Calculated properties

Crystal; Space group; Theory; Cell volume per atom [Å³/atom]
TiZnCu2S2Se2; Fmm2; r²SCAN+rVV10; 20